First-principles data

Calculations on η-AuSn4 (Ccce) (under +6.75% shear between [100] and [010]) with DFT (r2SCAN) yield a mean distance to the closest neighbouring atom of 2.873 angstrom, a d_min(Au–first shell) of 2.870 angstrom and a distance from Au to its farthest first-shell neighbor of 2.932 angstrom. Calculations on Pb2RuTaO6 (P4/mmm) (10 GPa) with DFT (r2SCAN) yield a volume of 12 Å3/atom. With DFT (PBEsol), we obtain for Na2InGaTe4 (Fmm2) a volume of 36 Å3/atom. With SevenNet-0 (machine-learned potential), we obtain for Y3IrCuNiAl3 (P-62m) a heat of formation of -0.7 eV/atom.